formula  symmetry  functional  density ρ [g/cc]  energy above the lowest-energy combination of other phases [meV per atom]  cohesive energy per atom [eV per atom]  electronic density of states at the Fermi level N(E_F) [per eV per atom]  observed
C14 FeBe2  P63/mmc  DFT-r2SCAN  4.74  -88  4.32  0.27  density = 4.632 g/cm³ (X-ray density)